First-principles data

BeZn2Si3As6 (Pna21) was studied in r2SCAN meta-GGA, where its mean atomic volume equals 20.6 Å³/atom.

LiCaYMg3N4 (Pc) was studied in r2SCAN meta-GGA, where its mean atomic volume equals 12.6 Å³/atom.

An interstitial silver atom in GaTiF7 (P3_121) was studied in r2SCAN meta-GGA (remark: may include the filling of a band), where its Ag binding energy (one added atom) equals -1.07 eV.

A (102)-oriented surface of Ru2ZnSn (P4/mmm) was studied in r2SCAN+rVV10, where its E_surf equals 1.87 J/m2.

Within HSEsol, La15CuO24 (I4/m) is found to have a mean atomic volume of 16.4 Å³/atom.

Within HSE06 hybrid DFT, InGaTeO6 (P321) is found to have a theoretical minimum direct band gap of 3.55 eV and a theoretical fundamental gap including spin–orbit effects of 3.55 eV.

rubidium hexatitanate (Rb2Ti6O13) (C2/m) was studied in r2SCAN meta-GGA, where its Wulff-shape surface energy Σγ_hkl A_hkl/ΣA_hkl equals 0.75 J/m2, its Wulff area ratio A_{hkl}/A_total for the dominant form equals 28 %, its ECS flatness equals 1.18, its elongation of the equilibrium morphology equals 1.26, its sphericity of the Wulff shape equals 0.89 and its 5 nm particle formation energy equals -3.102 eV/atom.

Within r2SCAN meta-GGA, a (3-1-21)-oriented surface of MgW6O12 (R-3) is found to have an E_surf of 1.67 J/m2.